HSE06 hybrid DFT run on Ca1 Hg1 P2 Sr1 in Cmc21, (110)-oriented surface, t_film = 12.3 Å finished: avg. NN distance rNN = 2.705 Å, separation of the film's two opposite outermost atomic planes = 11.61 Å, shortest interatomic distance = 2.498 Å
BEEF-vdW run on Cu2 Ge1 Sn1 Y2 in P3m1, (11-20)-oriented surface, t_film = 6.5 Å finished: density of states N(E) averaged over approximately EF ± 0.2 eV = 0.652 states/eV per atom
DFT (PBEsol) run on Ag4 Au1 Zn4 in I4/mmm, (110)-oriented surface, t_film = 6.2 Å finished: avg. NN distance rNN = 2.698 Å, separation of the film's two opposite outermost atomic planes = 3.982 Å, shortest interatomic distance = 2.688 Å
DFT (PBEsol) run on Al1 Mn2 Mo1 in Fm-3m, (110)-oriented surface, t_film = 4.1 Å (remark: doubtful) finished: electron work function = 4.83 eV